Computed values

DFT (r2SCAN) predicts that substitutional indium on the tin site paired with substitutional nitrogen on the oxygen site in alpha-OSn in P4/nmm, tetragonal (Cs geometry, charge q = 0) has a mean distance from N to 3 Sn neighbours (for the defect's N) of 2.156 Å and a net spin moment of 0 μB.